First-principles data

Calculations on BaAu2Si2 (space group #70) with DFT-r2SCAN yield an Au–Si nearest-neighbor distance of 2.47 Å and a Ba–Au nearest-neighbor distance of 3.46 Å.